Mo4Se3Te5 [Pm], P substituting for Te (site 2 of 5), 20% P by r2SCAN+D3(BJ) → density of states within about 0.4 eV of the Fermi level 0.322 states/eV per atom
TaPtSe4 [P-3m1] by rev-vdW-DF2 → density of states within about 0.4 eV of the Fermi level 0.343 states/eV per atom
α-Bi by DFT (PBE) (remark: doubtful) → density of states within about 0.4 eV of the Fermi level 0.188 states/eV per atom
γ-TiAl [P4/mmm], Al-site B (B_Al), 25% B by rSCAN → density of states within about 0.4 eV of the Fermi level 0.725 states/eV per atom
HfAl3 [C2/m] by DFT (PBE) → density of states within about 0.4 eV of the Fermi level 0.273 states/eV per atom
monoclinic ordered Sn0.5Ge0.5 [Pm] by DFT (PBEsol) → density of states within about 0.4 eV of the Fermi level 0.098 states/eV per atom
hexagonal NbWO4 [P-6m2], Nb-site Bi (Bi_Nb), 1 in 4 by r2SCAN+SOC → density of states within about 0.4 eV of the Fermi level 0.068 states/eV per atom
Sr2CuO3 [Immm], neutral Sr interstitial, 30-atom cell by DFT (r2SCAN) → density of states within about 0.4 eV of the Fermi level 0.178 states/eV per atom
monoclinic Hf5CP2N2 [Cm] by DFT (PBEsol) → density of states within about 0.4 eV of the Fermi level 0.319 states/eV per atom
alpha-WB [I41/amd], (110) surface, 4.4 Å film by vdW-DF → density of states within about 0.4 eV of the Fermi level 0.438 states/eV per atom
trigonal PbGeSi4 [P3m1], neutral vacant Si site (Va_Si) (site 1 of 4), 24-atom cell by DFT (PBE) → density of states within about 0.4 eV of the Fermi level 0.281 states/eV per atom
tetragonal Sc2PCl3 [P4/mmm], Cl-site S (S_Cl) (4-fold site), 8.33% S by DFT (PBEsol) (remark: doubtful) → density of states within about 0.4 eV of the Fermi level 0.299 states/eV per atom
rhombohedral MgNi4S8 [R-3m], Ni-site Sn (Sn_Ni) (site 2 of 2), 1 in 8 by DFT (PBEsol) (remark: doubtful) → density of states within about 0.4 eV of the Fermi level 0.505 states/eV per atom, spin polarisation near the Fermi level 5.09 %
orthorhombic AgTaS3 [Cmcm], Ta-site Re (Re_Ta), 1 in 6 by DFT (r2SCAN) → density of states within about 0.4 eV of the Fermi level 0.121 states/eV per atom
tetragonal Ti2TaAl5 [P4/mmm], neutral vacant Ta site (Va_Ta), 32-atom cell by DFT (PBE) → density of states within about 0.4 eV of the Fermi level 0.585 states/eV per atom
rock-salt ZrC, C-site O (O_C), 1 in 16 by rev-vdW-DF2 → density of states within about 0.4 eV of the Fermi level 0.186 states/eV per atom
orthorhombic Sr4PdPb [Pmn21] by DFT (PBE) → density of states within about 0.4 eV of the Fermi level 0.597 states/eV per atom
NiAs-type CrTe [P63/mmc], (11-20) surface, 4.0 Å film by DFT-LDA → density of states within about 0.4 eV of the Fermi level 0.909 states/eV per atom, spin polarisation near the Fermi level 8.51 %, largest spin moment on one atom 3.003 μB
LiAlPI [R3m], Zn substituting for Li, 25% Zn by DFT (PBE) → density of states within about 0.4 eV of the Fermi level 0.241 states/eV per atom
trigonal ordered Si0.5Ge0.375Sn0.125 [P3m1], Sn-site Pb (Pb_Sn), 1 in 4 by DFT (r2SCAN) → density of states within about 0.4 eV of the Fermi level 0.071 states/eV per atom
orthorhombic Mo3VS8 [Pmm2] by r2SCAN+D3(BJ) → density of states within about 0.4 eV of the Fermi level 0.226 states/eV per atom
tetragonal Al2Rh [P4/mmm], neutral Rh interstitial (Rh_i), 24-atom cell by MS2 → density of states within about 0.4 eV of the Fermi level 0.337 states/eV per atom
ordered TaTe1.5S0.5, free-standing 2D crystal by revPBE → density of states within about 0.4 eV of the Fermi level 0.649 states/eV per atom
triclinic Co3Ni2Si10 [P-1], Ni-site Cu (Cu_Ni), 1 in 4 by rVV10 → density of states within about 0.4 eV of the Fermi level 0.186 states/eV per atom